DFT results

## Ga2NP in No. 156, +2% biaxial strain in the (0001) plane
PBE+D3 results
density of states within about 0.2 eV of the Fermi level: 0.078 states/eV per atom

## VTaS2Se2 in No. 156
PBE+D3(BJ) results
density of states within about 0.2 eV of the Fermi level: 0.600 states/eV per atom
spin polarisation near the Fermi level: -19.21 %
largest spin moment on one atom: 0.806 μB

## ordered W0.5Mo0.5N in No. 156
GGA-PBEsol results
density of states within about 0.2 eV of the Fermi level: 0.645 states/eV per atom

## Si4GeSn3 in P2, -2% biaxial strain in the (001) plane
r2SCAN meta-GGA results
density of states within about 0.2 eV of the Fermi level: 0.019 states/eV per atom
energy relative to the unstrained cell: 7.982 meV/atom
mean in-plane stress, positive in tension: -2.569 GPa

## La2SbBi in No. 166
GGA-PBE results
density of states within about 0.2 eV of the Fermi level: 0.166 states/eV per atom
mean Fermi velocity: 5.996 10⁵ m/s

## VTiBa2S6 in No. 164, +1.5% uniaxial strain along [11-20], other dimensions held
GGA-PBEsol results
remark: doubtful
density of states within about 0.2 eV of the Fermi level: 0.341 states/eV per atom

## EuGa4 in I4/mmm, +4.5% biaxial strain in the (001) plane, other dimensions held
GGA-PBE results
remark: doubtful
density of states within about 0.2 eV of the Fermi level: 0.510 states/eV per atom
spin polarisation near the Fermi level: 38.48 %

## Pd2Pt4Si3 in No. 38, +2.25% shear strain between [010] and [100]
rev-vdW-DF2 results
density of states within about 0.2 eV of the Fermi level: 0.231 states/eV per atom

## Ge2Si in I4/mmm
GGA-PBEsol results
remark: doubtful
density of states within about 0.2 eV of the Fermi level: 0.438 states/eV per atom

## IrAs in No. 194, on the lattice of CoAs
WC results
density of states within about 0.2 eV of the Fermi level: 0.413 states/eV per atom
mean Fermi velocity: 8.319 10⁵ m/s

## TaVN2 in P4/mmm, at 2.5 GPa
DFT-LDA results
density of states within about 0.2 eV of the Fermi level: 0.728 states/eV per atom
mean Fermi velocity: 4.928 10⁵ m/s

## InZr2C MAX phase in No. 194, -3% uniaxial strain along [0001], other dimensions held
GGA-PBEsol results
density of states within about 0.2 eV of the Fermi level: 0.300 states/eV per atom
energy relative to the unstrained cell: 12.81 meV/atom
uniaxial stress, positive in tension: -7.684 GPa

## NbHf2N2 in No. 160, on the lattice of Hf2ZrN2
r2SCAN meta-GGA results
remark: doubtful: the average over energy may be far from the value at the Fermi level itself, and can even change the other way
density of states within about 0.2 eV of the Fermi level: 0.378 states/eV per atom

## FeRu in No. 65
optB88-vdW results
density of states within about 0.2 eV of the Fermi level: 1.323 states/eV per atom
mean Fermi velocity: 3.650 10⁵ m/s
spin polarisation near the Fermi level: 2.55 %
largest spin moment on one atom: 2.637 μB

## NbSe2, sheet
GFN1-xTB (tight binding) results
density of states within about 0.2 eV of the Fermi level: 1.238 states/eV per atom

## Cd2BaS3 in No. 65, at 2 GPa
GGA-PBEsol results
density of states within about 0.2 eV of the Fermi level: 0.122 states/eV per atom